Simulation summary

r2SCAN+rVV10 run on RuTeS (space group Pmn21, orthorhombic) finished: magnetic moment = 0.00 Bohr magnetons per atom
r2SCAN+rVV10 run on Na2HI (space group Cmcm, orthorhombic) finished: magnetic moment = 0.00 Bohr magnetons per atom
r2SCAN+rVV10 run on Ti3Nb2WO14 (space group C2/m, monoclinic) finished: magnetic moment = 0.00 Bohr magnetons per atom
DFT (r2SCAN) run on HfTiTc2 (space group Fm-3m, cubic) finished: magnetic moment = 0.00 Bohr magnetons per atom
hybrid DFT (HSE06) run on BaBON (space group P21/c) finished: magnetic moment = 0.00 Bohr magnetons per atom
DFT (r2SCAN) run on KSc4B6O2 (space group P-3m1, trigonal) finished: magnetic moment = 0.00 Bohr magnetons per atom
DFT (r2SCAN) run on La4Pt9Ga24 (space group C2/m) finished: magnetic moment = 0.00 Bohr magnetons per atom
DFT (r2SCAN) run on RhCu7Al6 (space group R-3m, rhombohedral) finished: magnetic moment = 0.00 Bohr magnetons per atom
DFT (r2SCAN) run on Ru2Ga2Al (space group I4/mmm) finished: magnetic moment = 0.00 Bohr magnetons per atom
DFT (r2SCAN) run on Pb3O5 (space group Cmce, orthorhombic) finished: magnetic moment = 0.00 Bohr magnetons per atom
revTPSS run on ThSi (space group I41/amd, tetragonal) finished: magnetic moment = 0.00 Bohr magnetons per atom
DFT (r2SCAN) run on Be3B7N7Te3 (space group P-3, trigonal) finished: magnetic moment = 0.00 Bohr magnetons per atom